| Compound | System | Theory | Remark | Segregation energy from the same sort of site in bulk RuAl (negative if bound) at the most stable site [eV] |
|---|---|---|---|---|
| Cl substituting for Al at the Σ5 (210)[001] symmetric tilt grain boundary in CsCl-type RuAl | 0.84 solute atoms per nm² | DFT-PBEsol | not checked against measurements | -1.13 |